Calculated properties

At the rev-vdW-DF2 level, S [I4mm, no. 107] shows a density of 1.69 g/cm³ and an energy above competing phases of 45 meV/atom. In the lab, S (S8 molecular solid, Fddd) shows a density of 2.07 g/cm³ (298 K).
According to r2SCAN, Hf2Ag3B3 [Cmcm, no. 63] has a density of 11.01 g/cm³, an energy above competing phases of 22 meV/atom and a states at Fermi level of 0.19 per eV per atom.